First-principles data

Calculations on TiSi2O6 (space group Pbcn, No. 60) with r2SCAN yield a volume of 11.5 Å³/atom.
Calculations on CaSi4O9 (space group P-1) with r2SCAN yield a formation energy of -3.06 eV/atom.
With r2SCAN, we obtain for the zirconium ruthenium antimonide Zr6RuSb2 (space group P-6, No. 174) a net magnetic moment of 0.00 μB/atom.
Calculations on KNaZnSiSe4 (space group P4/nbm) with r2SCAN+rVV10 yield a volume of 23.6 Å³/atom.
Calculations on 2H-MoTe2 with r2SCAN+D4 yield a shear modulus of 28 GPa and a Young's modulus of 67 GPa.
Calculations on CsKLiCuTe2 (space group P-4m2, No. 115) with HSE06+D3 yield a volume of 28.1 Å³/atom.
With r2SCAN, we obtain for a (001)-oriented surface of AlZr3Si2Se3 (space group P-4m2, No. 115) (remark: on the first side of (001), nearest to Se and Zr) a barrier to splitting gaseous H2 in r2SCAN of 1.97 eV, an energy of H2's fragments side by side in r2SCAN of 1.70 eV and a transition-state energy for splitting H2 in r2SCAN of 1.97 eV.
Calculations on a neutral Ga vacancy in calcium gallium vanadium oxide Ca3Ga2V3O12 (space group Ia-3d, No. 230) with r2SCAN yield a change of the net moment by a vacancy of -3 μB.
With G0W0 with the Bethe-Salpeter equation (from r2SCAN), we obtain for Na3Li(C2O4)2 (space group P-1, No. 2) a calculated optical gap by G0W0 and the Bethe-Salpeter equation of 4.17 eV and a calculated binding energy of the exciton that the optical gap counts of 3.06 eV.
Calculations on CaAu(BF4)F6 (space group R-3, No. 148) with HSE06 yield a calculated band gap of 4.26 eV.
Calculations on MnHfO3 (space group Pba2) with r2SCAN+U yield a largest atomic moment of 4.23 μB, a magnetisation of 0.00 T and a lead of parallel spins over the best other order of -12 meV per magnetic atom.
Calculations on NaMoAs (space group P21/m) with r2SCAN+rVV10 yield a density of 5.22 g/cm³, an energy above competing phases of 34 meV/atom, a cohesive energy of 3.77 eV/atom and a states at Fermi level of 0.41 per eV per atom.
With r2SCAN, we obtain for Bi2OF4 (space group Cmcm, No. 63) a bulk modulus of 95 GPa.
Calculations on ZrVNi4 (space group F-43m) with r2SCAN (remark: the magnetic order is undecided) yield a net magnetic moment of 0.00 μB/atom.
Calculations on BaSrSc8Os6Sb2 (space group P4mm, No. 99) with r2SCAN yield a shear modulus of 41 GPa and a Young's modulus of 103 GPa.
Calculations on the hafnium nitride Hf15N16 (space group R-3m, No. 166) with r2SCAN+rVV10 yield a formation energy of -1.95 eV/atom.
Calculations on the barium copper oxide BaCu2O4 (space group Cmmm, No. 65) with r2SCAN+rVV10 yield a shear modulus of 29 GPa and a Young's modulus of 77 GPa.
With r2SCAN, we obtain for a (112)-oriented surface of Mg-In-Ga compound Mg3In4Ga (space group I4/mmm, No. 139) a work function of 3.84 eV.
Calculations on Sc3C2Cl (space group P-3m1, No. 164) with r2SCAN+rVV10 yield a shear modulus of 76 GPa and a Young's modulus of 185 GPa.
Calculations on the barium lanthanum silver selenide Ba2LaAg5Se6 (space group C2/m, No. 12) with r2SCAN+rVV10 yield a net magnetic moment of 0.00 μB/atom.
With r2SCAN+rVV10, we obtain for the cadmium indium selenide Cd2In2Se5 (space group P21, No. 4) a net magnetic moment of 0.00 μB/atom.
With r2SCAN+rVV10, we obtain for DyY3S6 (space group P21/m) a volume of 21.4 Å³/atom.
With r2SCAN, we obtain for PbPtTeO6 (space group P-31c, No. 163) a bulk modulus of 111 GPa.
With r2SCAN, we obtain for the Hf-Os-Pd compound Hf3Os2Pd2 (space group I4/mmm, No. 139) a bulk modulus of 208 GPa.
Calculations on GdHf3Ti8O23F (space group P1, No. 1) with r2SCANh (remark: the magnetic order is undecided) yield a largest atomic moment of 6.85 μB, a magnetisation of 0.19 T and a lead of parallel spins over the best other order of 0.0 meV per magnetic atom.
With r2SCAN, we obtain for YZrSb (space group I4/mmm) a bulk modulus of 80 GPa.
With r2SCAN, we obtain for Cs4Na2Gd2H3F9 (space group Pm-3m) a shear modulus of 18 GPa and a Young's modulus of 46 GPa.
With r2SCAN, we obtain for the beryllium gallium aluminum oxide BeGaAlO4 (space group Pnma, No. 62) a formation energy of -2.76 eV/atom.
Calculations on the strontium bismuth oxide Sr2Bi2O7 (space group Imma, No. 74) with PBEsol yield a shear modulus of 61 GPa and a Young's modulus of 155 GPa.
With r2SCAN, we obtain for TaSiAs (space group P4/nmm, No. 129) a formation energy of -0.34 eV/atom.
With HSE06, we obtain for the Mg-V-Cu compound MgV10Cu7 (space group C2/m, No. 12) a calculated band gap of 0.00 eV.
With r2SCAN+rVV10, we obtain for In5Ge4Se14 (space group C2/m, No. 12) a formation energy of -0.49 eV/atom.